DFT results

formula, space group, case, method, remark, result
clean Cu(111) surface, -, "reaction RuCp2 → C10H9Ru* + H* (by C-H scission; RuCp2 = bis(cyclopentadienyl)ruthenium) at a full inhibitor layer of aniline (bound by aniline → C6H6N* + ½ H2; 5.4 per nm²), less one molecule per cell,, 1.48 nm² cell", optB88-vdW//r2SCAN+rVV10, not checked against measurements, reaction energy (from the separated reactants to the adsorbed products) 2.08 eV
two-atom system of uncharged V and In in free space, -, "lowest electronic state found, classical scattering by the repulsive part of the potential, by centre-of-mass energy", scalar-relativistic r2SCAN, not checked against measurements, momentum-transfer cross section (at 100 eV) 4.47 Å²; momentum-transfer cross section (at 300 eV) 2.67 Å²; momentum-transfer cross section (at 1000 eV) 1.42 Å²; momentum-transfer cross section (at 3000 eV) 0.738 Å²
monoclinic hafnia, P2_1/c, "Cr on the Hf site, charge 0, spin 1, about C1 symmetry, nucleus: Hf with 7 O at 2.05 to 2.26 Å, 3.28 Å from the atom with the most spin", PBEsol on HSE06 geometries, hardly checked against measurements for such a metal; the isotropic part lacks core polarization, isotropic ¹⁷⁷Hf hyperfine coupling a 8.14 MHz; axial ¹⁷⁷Hf hyperfine coupling b (A∥ = a + 2b) 0.45 MHz
bare monoclinic-phase ZrO2 (-111) substrate, -, "O atom (bonded to H and C, and to Zr of the surface; donating an H bond to O) of intact adsorbed iPrOH, coverage 0.75 per nm²", r2SCAN+rVV10, -, bond length O-H 1.03 Å; bond length O-C 1.44 Å; bond length O-Zr (to the surface) 2.25 Å; hydrogen-bond length from H to its acceptor (donated to O) 1.53 Å; height above the adsorbate-free surface's top heavy atom 0.7 Å
rearranged form of amorphous SiO2 with F, -, "one impact of a neutral 25 eV H atom, incident along the normal, aimed at a point 0.1 Å from the highest Si atom, on a line that passes 0.89 Å from F 0.8 Å above the top and 0.10 Å from Si 0.4 Å below the top, slab at 0 K, depths below the host's highest atom, negative above it", r2SCAN molecular dynamics, "one trajectory, not a mean; a learned potential made the glass", gain in potential energy (at 5.6 fs) 18.68 eV; gain in potential energy (at 6.4 fs) 6.55 eV; gain in potential energy (at 7.4 fs) 1.40 eV; gain in potential energy (at 8.4 fs) 0.65 eV; gain in potential energy (at 9.3 fs) 0.63 eV; gain in potential energy (at 10.3 fs) 0.83 eV
InGaZnO4 in the amorphous state, -, "reaction In-O + H2O → In-OH + H-O of one molecule with one In-O bond, at one 2.13 Å bond picked for a low transition state, with the attacked In bonded to 5 O, and the leaving O to 1 Ga and 2 In at angles of 94° and 120° to the bond, at the transition state", r2SCAN+rVV10, a learned potential made the glass; the attacked bond doesn't fully break, imaginary wavenumber with the rest of the glass held still 345 cm-1; distance from the attacked In to the leaving O 2.40 Å; distance from the attacked In to the molecule's O 2.22 Å; distance from the molecule's O to the transferred H 1.26 Å; distance from the leaving O to the transferred H 1.13 Å
"process e⁻ + TaCl4(OSiH3) → TaCl4 + SiH3O⁻ (dissociative attachment, gas phase)", -, -, ωB97M-V//ωB97X-D3(BJ), not checked against measurements, thermochemical threshold energy at 0 K 1.46 eV
[CoCl3(H2O)3] in water, -, "octahedral, singlet", B3LYP-D4/C-PCM with no outer waters, -, O-H bond length of the most positive H 0.974 Å; zero-point energy 212.6 kJ/mol; coordination number of Co 6
FSG dielectric (SiOF) with [F] = 7 at.% (Si36F8O68), -, "reaction Si-O + H2 → Si-H + H-O of one molecule with one Si-O bond, at the bond with the lowest transition state found", r2SCAN on r2SCAN+rVV10 geometries, "barely checked against measurements; the glass is a bond-switching model; probably about 0.2 eV too low, to judge by coupled cluster on molecules", activation barrier (from the molecule's lowest state beside the bond) 2.25 eV
"the aqueous cleavage of the Si-O bond of SiH-O at a corner of the cage Si4O6, whose other corners bear H (a cluster model of hydrogen silsesquioxane) by water (helped by H3PO4)", -, "3 further explicit waters, etchant at 1 mol/L, associative path", LC-ωPBE-D3(BJ)/SMD//B3LYP-D4, this method missed its lab check, "Gibbs energy of the reactant complex relative to the separated reactants (25 °C) 27.6 kJ/mol; Gibbs energy of the first transition state relative to the separated reactants (Si-O forms, 25 °C) 33.8 kJ/mol; Gibbs energy of the first intermediate relative to the separated reactants (adduct, 25 °C) 20.8 kJ/mol; Gibbs energy of the second transition state relative to the separated reactants (Si-O forms, 25 °C) 49.0 kJ/mol; Gibbs energy of the second intermediate relative to the separated reactants (adduct, 25 °C) 39.4 kJ/mol; Gibbs energy of the third transition state relative to the separated reactants (Si-O breaks, 25 °C) 54.2 kJ/mol"
gas-phase reaction Mo(N(CH3)2)4 + HOSiH2OSiH2OH → Mo(OSiH2OSiH2OH)(N(CH3)2)3 + HN(CH3)2, -, second reactant: a molecular model of a pair of neighbouring silanols; surface modeled: silica, collision theory for hard spheres 5 Å across, "not checked against measurements; no saddle was found, and the real rate may be far lower; a proton relay through the neighboring OH wasn't searched, and can be far lower; a second search found a slower path, over a saddle", "log10 of an upper bound on the rate constant in cm³ molecule⁻¹ s⁻¹ (100 °C, high-pressure limit) -9.6; log10 of an upper bound on the rate constant in cm³ molecule⁻¹ s⁻¹ (200 °C, high-pressure limit) -9.6; log10 of an upper bound on the rate constant in cm³ molecule⁻¹ s⁻¹ (300 °C, high-pressure limit) -9.5; log10 of an upper bound on the rate constant in cm³ molecule⁻¹ s⁻¹ (400 °C, high-pressure limit) -9.5"
Mo (molybdenum), Im-3m, Os substituting for Mo at the unstable stacking fault for 1/2[1-11] slip on (110), RPBE on r2SCAN geometries, not checked against measurements, "segregation energy (on the site nearest the fault plane, negative if bound) -0.430 eV"
gas-phase reaction MoCl5 + cyclo[OSiH2OSiH2] → Mo(OSiH2OSiH2Cl)Cl4, -, second reactant: a molecular model of a siloxane ring of two Si; surface modeled: silica, ωB97M-V//ωB97X-D3(BJ), -, Eckart tunneling factor at the highest transition state (100 °C) 1; Eckart tunneling factor at the highest transition state (200 °C) 1; Eckart tunneling factor at the highest transition state (300 °C) 1; Eckart tunneling factor at the highest transition state (400 °C) 1
amorphous organosilicate dielectric (SiCOH) with a CH2 bridge fraction of 0.25 (model composition Si32C16O48H32), -, "reaction Si-C + H2O → Si-OH + H-C of one molecule with one Si-C bond, at one 1.84 Å bond picked for a low transition state, with the attacked Si bonded to 2 O and 2 C, and the leaving C to 2 H and 2 Si at angles of 105°, 113° and 122° to the bond, in the product", r2SCAN+rVV10, the glass is a bond-switching model, distance from the attacked Si to the leaving C 3.29 Å; distance from the attacked Si to the molecule's O 1.62 Å; distance from the molecule's O to the transferred H 2.44 Å; distance from the leaving C to the transferred H 1.09 Å
"CH3Cl adsorbed on the NiSi (010) facet terminated by nickel and silicon (b axis shortest, c axis longest)", -, -, RPBE//rev-vdW-DF2, the same calculation in rev-vdW-DF2 missed its lab check, "adsorption energy (negative if bound) 0.15 eV; formation energy (against CH4(g), HCl(g) and H2(g)) 1.08 eV"
"H-precovered 4H-SiC(000-1) surface with bilayer steps, bare only where the reaction needs open sites", -, "reaction SiCl3CH3(g) → SiCl2CH3* + Cl* (dissociative adsorption) at two neighbouring atoms of a step's edge (bare Si and bare Si), 2.62 nm² cell", RPBE//r2SCAN+rVV10, r2SCAN+rVV10 missed its lab check on barriers; a barrierless path may exist; a higher saddle may lie on the way; a spin crossing wasn't calculated; a structure isn't fully relaxed; its electronic state is in doubt, activation barrier (from the adsorbed state) 0.56 eV; transition-state energy (relative to the separated reactants) 0.71 eV; overall barrier (largest rise from any state to a later one) 0.71 eV
H interstitial in amorphous Ga-Zn-O (Ga:Zn = 1:5), -, -, DFT (r2SCAN), a learned potential made the glass; not checked against measurements, "standard deviation over sites of the lowest single-hop barrier (charge +1, the proton moves to another O) 0.27 eV; standard deviation over sites of the lowest single-hop barrier (charge -1, H moves among the metals) 0.32 eV"
"Si(100)-2×1:H, with a single H on every dimer atom", -, "reaction [C4H9O3P]H* + MoO2Cl2 → [C4H9O3P]MoO2Cl* + HCl at a full inhibitor layer of butylphosphonic acid (bound by BuPO3H2 + H* → PC4H10O3* + H2; 5.1 per nm²), 1.18 nm² cell", r2SCAN+rVV10, "not checked against measurements; from a constrained structure, not a true saddle; the products lie above the transition state", transition-state energy (relative to the separated reactants) 0.93 eV
gas-phase dissociation HfCp2H2⁺ (rearranged) → HfCpH2 + Cp⁺, -, -, ωB97M-V//ωB97X-D3(BJ), not checked against measurements, dissociation energy at 0 K 6.36 eV
the aqueous cleavage of the Hf-N bond of Hf(NH2)3-NHHf(NH2)3 (a cluster model of a nitrogen-rich nitride of Hf) by HF2⁻, -, "3 further explicit waters, etchant at 1 mol/L, a path on which the metal first binds the new group", ωB97M-V/SMD//B3LYP-D4, "this method missed its lab check; the metal has fewer neighbors than in many solids, so may react far more easily than its film; the metal may hold too few waters; ωB97M-V's barriers on metals are below measured ones; forms with a further bridge, which can be much lower, were left out", "Gibbs energy barrier at 25 °C (largest rise from the reactants or any minimum reached first) 45.6 kJ/mol; log10 of the Eyring rate per bond in s⁻¹ (25 °C, 1 mol/L of etchant) 4.8"
clean Ru(0001) surface, -, "C atom (in C11H13Hf; bonded to H, 2 C and Hf, and to Ru of the surface; one of 2 alike) of reacted HfCp2Me2 (split into C11H13Hf (on Ru) and CH3 (on Ru)), coverage 0.99 per nm²", RPBE ΔSCF on r2SCAN+rVV10 geometries, not checked against measurements; other products may be lower, "core-level C 1s binding-energy shift (relative to C bonded to H, 2 C and Hf in gaseous HfCp2Me2, after adding the adsorbate-free surface's work function) -0.55 eV"
LuIr3B2, P6/mmm, r2SCAN structure, LAK, -, mean Fermi velocity 6.04 ×10⁵ m/s
gaseous SiMe3(NMe2), -, name: (dimethylamino)trimethylsilane (DMATMS), binary-encounter-Bethe (BEB) theory on Hartree-Fock orbitals with an ωB97M-V threshold, not checked against measurements, "electron-impact ionization rate coefficient (Maxwellian electrons, kT = 2 eV) 5.2e-16 m³/s; electron-impact ionization rate coefficient (Maxwellian electrons, kT = 3 eV) 3.8e-15 m³/s; electron-impact ionization rate coefficient (Maxwellian electrons, kT = 5 eV) 2.4e-14 m³/s; electron-impact ionization rate coefficient (Maxwellian electrons, kT = 10 eV) 1.3e-13 m³/s"
amorphous In-Ga-Zn oxide (In:Ga:Zn = 4:2:3), -, "O atom (bonded to 2 In, 1 Ga and 1 Zn; 3.75 Å from the defect) at interstitial H (charge +1; as a hydroxyl; nearest metals Zn at 2.3 Å, Zn at 2.4 Å, Zn at 2.4 Å, In at 2.5 Å and Ga at 3.0 Å)", DFT (r2SCAN), "not checked against measurements; a learned potential made the glass; without the cell's charged background, about 0.2 eV higher per unit of positive charge; with the core hole its sign may differ", initial-state O 1s binding-energy shift (relative to its element's mean in the defect-free film) -0.34 eV; initial-state O 1s binding-energy shift (relative to the same atom without the defect) 0.08 eV